Crystal	System	Method	Remark	Result
substitutional N at the O site in a-InGaZnO with In:Ga:Zn = 1:1:4	parent site O, CN = 3: Ga (1.83 Å), Zn (1.98 Å), In (2.05 Å)	HSE06 (relaxed in HSE06)	a learned potential made the glass; not checked against measurements, and a related check on crystals missed; one site in one model; includes a lasting rearrangement of the glass	effective U parameter (correlation energy) -0.31 eV
near-interface P vacancy, HfO$_{2}$ on In-terminated (001) InP	distance into InP from interface 1 of 8.0 Å, interface 1 being the upper (001) face of InP with cation termination, against HfO$_{2}$, neighbours 4 In	r2SCAN meta-GGA	one site in one model; the same calculation in HSE06 missed its lab check	effective correlation energy U (negative for negative-U behavior), charge state -1 0.83 eV
interstitial O near the Al$_{2}$O$_{3}$/Ge(001) interface	0.5 Å into the Ge from interface 2, the lower (001) face of Ge against Al2O3, bonded to 3 Ge at charge 0, bonded to 1 Al + 2 Ge at charge -2	TASK	one site in one model; includes a wider rearrangement of the stack; the defect moves or rebonds away from this site; not converged with the cell's size; its depth differs with its charge; the same calculation in HSE06 missed its lab check	effective correlation energy U (negative for negative-U behavior), charge state -1 0.05 eV
C_i near the interface of nitrided SiO$_{2}$ with polar-face 4H-SiC	0.6 Å into the amorphous SiO2 from interface 2, the C face, (000-1), of 4H-SiC against nitrided SiO2, bonded to 1 C + 1 O at charge +2, bonded to 1 C + 1 O + 1 Si at charge -2	r2SCAN meta-GGA	one site in one model; includes a wider rearrangement of the stack; the defect moves or rebonds away from this site; the same calculation in HSE06 missed its lab check	effective correlation energy U (negative for negative-U behavior), charge state 0 2.71 eV; effective correlation energy U (negative for negative-U behavior), charge state -1 0.96 eV
interstitial H near the a-HfO$_{2}$/a-SiO$_{2}$ interface	0.1 Å deep in the amorphous HfO$_{2}$ measured from interface #1, number of bonds: 1 to O for charge +1 e, 1 to Si for charge -1 e	HISS	one site in one model; includes a wider rearrangement of the stack; the H stays a proton, with its electrons on the stack's own atoms; not converged with the cell's size; the same calculation in HSE06 missed its lab check	effective correlation energy U (negative for negative-U behavior), charge state 0 -3.14 eV
interstitial H near the interface of amorphous La2O3 on amorphous SiO2	3.1 Å into the amorphous La2O3 from interface 1, bonded to 1 La + 1 O at charge +1, bonded to 3 La at charge -1	HSE06 hybrid DFT	one site in one model; the H stays a proton, with its electrons on the stack's own atoms; this method missed its lab check	effective correlation energy U (negative for negative-U behavior), charge state 0 -1.43 eV
interstitial Ga near the a-HfO$_{2}$/a-In$_{3}$GaZn$_{2}$O$_{8}$ interface	3.5 Å into the amorphous HfO2 from interface 1, bonded to 5 O at charge +3, bonded to 1 Hf + 3 O at charge +1	HISS	one site in one model; not converged with the cell's size; the same calculation in HSE06 missed its lab check	effective correlation energy U (negative for negative-U behavior), charge state +2 -1.18 eV
zinc on the hafnium site near the interface of a-HfO$_{2}$ on a-InGa$_{3}$Zn$_{2}$O$_{8}$	1.3 Å from interface 2 in a-HfO$_{2}$, coordinated by 6 O	HISS	one site in one model; involves a charge at which the stack's own anions bond to each other; not converged with the cell's size; a broken-symmetry spin state; the same calculation in HSE06 missed its lab check	effective correlation energy U (negative for negative-U behavior), charge state +1 -2.47 eV
Ga_Si near the SiO$_{2}$/Al$_{0.25}$Ga$_{0.75}$N polar-face interfaces	amorphous SiO$_{2}$ on Al$_{0.25}$Ga$_{0.75}$N(0001) (metal polarity), interface 1, 1.8 Å into the SiO$_{2}$, O coordination 4	r2SCAN meta-GGA	one site in one model; involves a charge at which the stack's own anions bond to each other; the same calculation in HSE06 missed its lab check	effective correlation energy U (negative for negative-U behavior), charge state 0 0.55 eV
near-interface arsenic vacancy in the Al$_{2}$O$_{3}$/In-terminated InAs(001) stack	8.2 Å into the InAs from interface 2, the lower cation-terminated (001) face of InAs against Al2O3, at a site bonded to 4 In	HSE06 hybrid DFT	one site in one model; this method missed its lab check	effective correlation energy U (negative for negative-U behavior), charge state +2 -0.59 eV; effective correlation energy U (negative for negative-U behavior), charge state +1 1.04 eV; effective correlation energy U (negative for negative-U behavior), charge state 0 -0.21 eV
Si vacancy near the interface of nitrided SiO2 on Si(110)	2.7 Å into the Si from interface 1, at a site bonded to 4 Si	HISS	one site in one model; a nearby site is lower; a lower state of another sort isn't counted; the defect moves or rebonds away from this site; includes a wider rearrangement of the stack; its rebonding leaves an atom further out short of a bond; not converged with the cell's size; the same calculation in HSE06 missed its lab check	effective correlation energy U (negative for negative-U behavior), charge state +1 0.65 eV; effective correlation energy U (negative for negative-U behavior), charge state 0 1.05 eV
germanium vacancy close to the Ge(001)/HfO$_{2}$ interface	on the Ge side, 4.7 Å from interface 1 (HfO$_{2}$ on the top (001) face of Ge), site with 4 Ge nearest neighbors	HSE06 hybrid DFT	one site in one model; this method missed its lab check	effective correlation energy U (negative for negative-U behavior), charge state +1 0.08 eV
Ga_As near the interface of Al$_{2}$O$_{3}$ on GaAs(001) with As termination	1.5 Å into the GaAs from interface 2, the lower As-terminated (001) face of GaAs against Al2O3, at a site bonded to 1 Al + 1 As + 2 Ga	r2SCAN meta-GGA	one site in one model; includes a wider rearrangement of the stack; not converged with the cell's size; the same calculation in HSE06 missed its lab check	effective correlation energy U (negative for negative-U behavior), charge state +1 0.15 eV; effective correlation energy U (negative for negative-U behavior), charge state 0 0.20 eV
interstitial O near the interface of amorphous HfO2 on amorphous InGaZn4O7	4.0 Å into the amorphous InGaZn4O7 from interface 2, bonded to 1 O at charge +2, bonded to 4 Zn at charge -2	HISS	one site in one model; the same calculation in HSE06 missed its lab check	effective correlation energy U (negative for negative-U behavior), charge state -1 -0.79 eV
O_i in amorphous In$_{2}$O$_{3}$	where at net charge 0 the defect is a peroxide dumbbell, its two O ends bound to In at 2.17/2.46/2.46 Å and 2.12/2.22 Å respectively	HSE06 hybrid DFT	a learned potential made the glass; not checked against measurements, and a related check on crystals missed; a single hole may be bound too weakly; one site in one model; may include the glass's own relaxation; includes a lasting rearrangement of the glass	effective U parameter (correlation energy) -0.56 eV
near-interfacial H_i defect in the a-HfO$_{2}$/single-layer WS$_{2}$ heterostructure	distance to interface 1 = 4.3 Å, in a-HfO$_{2}$, local coordination 1 Hf + 1 O at q = +1, 2 Hf at q = -1	HISS	one site in one model; its depth differs with its charge; the same calculation in HSE06 missed its lab check	effective correlation energy U (negative for negative-U behavior), charge state 0 -4.24 eV
interstitial hydrogen close to the interface between Al$_{2}$O$_{3}$ and Al$_{0.25}$Ga$_{0.75}$N(0001)	a-Al$_{2}$O$_{3}$ on N-face Al$_{0.25}$Ga$_{0.75}$N(000$\bar{1}$), interface 2, 4.6 Å into the a-Al$_{2}$O$_{3}$, 1 O neighbours for q = +1, 1 Al for q = -1	HSE06 hybrid DFT	one site in one model; its depth differs with its charge; this method missed its lab check	effective correlation energy U (negative for negative-U behavior), charge state 0 -3.48 eV
vacant O site near the interface of the ZrO$_{2}$/SiO$_{2}$ stack on the (001) face of Si	depth 4.7 Å into a-ZrO$_{2}$ from the second SiO$_{2}$–ZrO$_{2}$ interface (interface 3), bonded to 3 Zr	HISS	one site in one model; not converged with the cell's size; the same calculation in HSE06 missed its lab check	effective correlation energy U (negative for negative-U behavior), charge state 0 0.87 eV
interstitial H close to the a-SiO$_{2}$/(010)-oriented β-Ga$_{2}$O$_{3}$ interface	0.6 Å deep in the amorphous SiO$_{2}$ measured from interface #2, number of bonds: 1 to O for charge +1 e, 1 to Ga for charge -1 e	HSE06 hybrid DFT	one site in one model; this method missed its lab check	effective correlation energy U (negative for negative-U behavior), charge state 0 -4.54 eV
an O vacancy near the interface of amorphous Al2O3 on ZnO(11-20)	3.8 Å into the ZnO from interface 1, at a site bonded to 4 Zn	HISS	one site in one model; the same calculation in HSE06 missed its lab check	effective correlation energy U (negative for negative-U behavior), charge state +1 -0.63 eV
missing O atom near the interface of amorphous La$_{2}$O$_{3}$ with amorphous HfO$_{2}$	distance to interface 2 = 0.4 Å, in a-HfO$_{2}$, nearest neighbors 3 × Hf, 1 × La	TASK	one site in one model; not converged with the cell's size; a lower structure may be missing; the same calculation in HSE06 missed its lab check	effective correlation energy U (negative for negative-U behavior), charge state +1 -0.44 eV
nitrogen on the oxygen site near the interface of a-Al$_{2}$O$_{3}$ on a-InGaZnO$_{4}$	interface 2, depth 0.6 Å into a-InGaZnO$_{4}$, CN(Al) = 1, CN(Ga) = 1, CN(In) = 1	HSE06 hybrid DFT	one site in one model; not converged with the cell's size; this method missed its lab check	effective correlation energy U (negative for negative-U behavior), charge state 0 0.11 eV
interstitial C defect in the near-interface region of an Al$_{2}$O$_{3}$/4H-SiC(0001) stack	d = 4.0 Å into a-Al$_{2}$O$_{3}$, interface 2 (4H-SiC C face, (000$\bar{1}$)), 1Al+2O bonded at charge +2, 5Al bonded at charge -4	r2SCAN meta-GGA	one site in one model; includes a wider rearrangement of the stack; the defect moves or rebonds away from this site; not converged with the cell's size; its depth differs with its charge; the same calculation in HSE06 missed its lab check	effective correlation energy U (negative for negative-U behavior), charge state -3 0.72 eV
indium on the hafnium site near the interface of a-HfO$_{2}$ on a-InGaZnO$_{4}$	0.4 Å from interface 1 in a-HfO$_{2}$, coordinated by 6 O	HSE06 hybrid DFT	one site in one model; includes a wider rearrangement of the stack; involves a charge at which the stack's own anions bond to each other; not converged with the cell's size; this method missed its lab check	effective correlation energy U (negative for negative-U behavior), charge state 0 -0.84 eV
interstitial O$_{2}$ in an amorphous In–Ga–Zn oxide with atomic ratio In:Ga:Zn = 3:1:2	mean over sites beside voids	r2SCAN meta-GGA	a learned potential made the glass; not checked against measurements, and a related check on crystals missed	effective U parameter (correlation energy) 0.11 eV
a Ga vacancy near the interface of Al2O3 on As-terminated In0.5Ga0.5As(001)	8.3 Å into the In0.5Ga0.5As from interface 1, the upper As-terminated (001) face of In0.5Ga0.5As against Al2O3, at a site bonded to 4 As	HISS	one site in one model; not converged with the cell's size; a broken-symmetry spin state; the same calculation in HSE06 missed its lab check	effective correlation energy U (negative for negative-U behavior), charge state -2 0.37 eV
interstitial H near the interface of SiO2 on Ge(001)	5.6 Å into the amorphous SiO2 from interface 2, bonded to 1 O at charge +1, bonded to 1 Si at charge -1	TASK	one site in one model; its depth differs with its charge; the same calculation in HSE06 missed its lab check	effective correlation energy U (negative for negative-U behavior), charge state 0 -2.34 eV
As vacancy near the pseudomorphic In$_{0.5}$Ga$_{0.5}$As/InP(001) interface	9.6 Å into In$_{0.5}$Ga$_{0.5}$As from interface no. 2, site having 2 Ga and 2 In atoms as bonding partners	HSE06 hybrid DFT	one site in one model; this method missed its lab check	effective correlation energy U (negative for negative-U behavior), charge state +2 -0.58 eV; effective correlation energy U (negative for negative-U behavior), charge state +1 1.34 eV
near-interface V_Si in the HfO$_{2}$/SiO$_{2}$/Si(001) gate stack	on the Si side, 1.7 Å from interface 1 (SiO$_{2}$ on the top (001) face of Si), site with 4 Si nearest neighbors	HISS	one site in one model; a nearby site is lower; a lower state of another sort isn't counted; the defect moves or rebonds away from this site; includes a wider rearrangement of the stack; the same calculation in HSE06 missed its lab check	effective correlation energy U (negative for negative-U behavior), charge state +1 0.72 eV; effective correlation energy U (negative for negative-U behavior), charge state 0 0.11 eV
vacant N site near the boundary between HfO$_{2}$ and GaN(0001)	1.5 Å inside GaN from its Ga-polar (0001) interface with HfO$_{2}$ (interface 1), bonded to 4 Ga	TASK	one site in one model; the defect moves or rebonds away from this site; includes a wider rearrangement of the stack; not converged with the cell's size; the same calculation in HSE06 missed its lab check	effective correlation energy U (negative for negative-U behavior), charge state +2 -0.10 eV
near-interface Si vacancy in SiO$_{2}$/Si$_{0.5}$Ge$_{0.5}$(001) with the Si$_{0.5}$Ge$_{0.5}$ strained to match Si	7.9 Å into Si$_{0.5}$Ge$_{0.5}$ from interface no. 1, site having 2 Ge and 2 Si atoms as bonding partners	TASK	one site in one model; the defect moves or rebonds away from this site; the same calculation in HSE06 missed its lab check	effective correlation energy U (negative for negative-U behavior), charge state -2 0.60 eV
vacancy on a Mo site near the interface of amorphous HfO$_{2}$ on monolayer MoS$_{2}$	z = 3.1 Å into the ML MoS$_{2}$ from interface 2, site with 6 S nearest neighbours	TASK	one site in one model; the carrier is trapped on other atoms nearby; not converged with the cell's size; the same calculation in HSE06 missed its lab check	effective correlation energy U (negative for negative-U behavior), charge state 0 0.30 eV; effective correlation energy U (negative for negative-U behavior), charge state -1 0.57 eV; effective correlation energy U (negative for negative-U behavior), charge state -2 0.75 eV